DFT results

| Formula | Space group | Case | expt. | Method | Remark | Result |
|---|---|---|---|---|---|---|
| CoZr2Ge | No. 11 | (0 0 1) facet, 20.6 Å film | - | SOGGA | - | E_vac − EF 2.91 eV |
| MgPt2Ni | P4/mmm | neutral O interstitial, 32-atom cell | - | r²SCAN+rVV10 | - | density of electronic states g(E) within roughly 0.4 eV on either side of the Fermi level 0.637 states/eV per atom; spin polarization near EF -42.83 %; total spin magnetic moment of the cell 8.575 μB; maximum local spin moment 0.853 μB |
| AgCuAl4 | P3m1 | (11-20) surface, 5.7 Å film | - | GGA-PBEsol | doubtful: the cells may differ in a second way, such as a distortion that only some of them made, so their differences needn't come from the stated change | E_vac − EF 4.33 eV |
| Cd4Mg2SeTe5 | No. 25 | Cu_{Mg} (site 2 of 2), 1 in 4 | - | r²SCAN | - | cell parameter a 4.519 Å; unit-cell edge length b 4.517 Å; cell parameter along the c axis 19.31 Å; average distance from the dopant site to its 4 nearest neighbors 2.589 Å; volume change per atom -2.310 % |
| PtV2 | No. 69 | (0 0 1) facet, 11.7 Å film | - | GGA-PBEsol | - | surface energy per unit area 3.45 J m-2 |
| perovskite strontium tin oxide | No. 62 | Al_{Sn}, 1 in 8 | undoped SrSnO3 (perovskite, Pnma): optical gap = 4.06 eV | r²SCAN | - | calculated largest Eg near the Fermi energy 2.668 eV; calculated HOMO-LUMO energy gap ΔEHL 0.000 eV |
| Pb2Cd2Rb3Cs | No. 6 | - | - | LDA | doubtful: it includes the strain energy of another functional's geometry | formation energy referenced to the Cmcm phases of Cs2CdPb and Rb2CdPb 2.274 meV per atom |
| Ni9La2Si | No. 65 | neutral V_{Ni} (site 2 of 4), 36-atom cell | - | HSE06 | - | density of electronic states g(E) within roughly 0.4 eV on either side of the Fermi level 0.487 states/eV per atom |
| CdRb2F4 | No. 139 | - | - | r²SCAN | - | harmonic average of the effective mass of holes over crystal directions 1.006 mₑ |
| SnGaAu2La | No. 129 | (1 0 0) facet, 4.5 Å film | - | LDA | - | E_vac − EF 3.92 eV |
| AgZr5 | No. 123 | - | - | r²SCAN+rVV10 | - | density of electronic states g(E) within roughly 0.4 eV on either side of the Fermi level 1.020 states/eV per atom |
| LiAgC2 | P-6m2 | (11-20) surface, 9.4 Å film | - | r²SCAN | - | electron affinity 4.25 eV |
| WMoS3Se | Pmn21 | sheet, 3 layers | - | r²SCAN+rVV10 | - | calculated minimum direct energy gap 1.196 eV |
| Ti6ZrGe4 | No. 166 | - | - | GGA-PBEsol | without LO-TO splitting | highest phonon wavenumber at q = 0 (without LO–TO splitting) 325 cm-1 |
| InMgSr3 | No. 63 | (0 0 1) facet, 5.8 Å film | - | HISS | - | calculated VBM–CBM gap 0.00 eV |
| Zn3Cd2MgO6 | No. 6 | neutral H_{i}, 24-atom cell | - | GGA-PBEsol | - | calculated HOMO-LUMO energy gap ΔEHL 0.000 eV |
| Cd2HgO3 | R-3m | - | - | MACE-MPA-0 (machine-learned potential) | - | incompressibility 92 GPa |
| ScKSe2 | No. 166 | neutral H_{i}, 28-atom cell, from the pure elements | - | HSE06 | doubtful: it includes the strain energy of another functional's geometry | ΔEf 2.22 eV |
| B2NAs | No. 5 | isolated sheet, 1 layer | - | HSE06@PBE | - | calculated minimum direct energy gap 2.151 eV |
| Zr4NiS8 | C2/m | - | - | GGA-PBEsol | without LO-TO splitting | highest phonon wavenumber at q = 0 (without LO–TO splitting) 346 cm-1 |
| Ga4NP3 | Pmm2 | Te substituting for P (site 2 of 2), 1 in 12 | - | HSE06 | - | calculated largest Eg near the Fermi energy 0.589 eV; calculated HOMO-LUMO energy gap ΔEHL 0.000 eV |
| MnIr5 | Cmmm | (010) surface, 17.0 Å film | - | SevenNet-l3i5 (machine-learned potential) | - | surface energy per unit area 2.43 J m-2 |
| Cu2MgO4 | No. 74 | N_{O} (next to 2 Cu and 2 Mg), 12.5% N | - | optB86b-vdW | doubtful: the run may have ended in a false, metastable or unconverged electronic or spin state | density of electronic states g(E) within roughly 0.4 eV on either side of the Fermi level 0.779 states/eV per atom; total spin magnetic moment of the cell 0.000 μB; maximum local spin moment 0.000 μB |
| SnHfSe4 | No. 2 | - | - | optB86b-vdW | - | calculated VBM–CBM gap 0.00 eV |